- CoGeS (P2<sub>1</sub>, No. 4): r²SCAN energy offset between the first and second valence bands 0.15 eV
- AgCaCl<sub>6</sub>Sc (P-31c, No. 163): r2SCAN+rVV10 calculated E<sub>g</sub>^dir 3.22 eV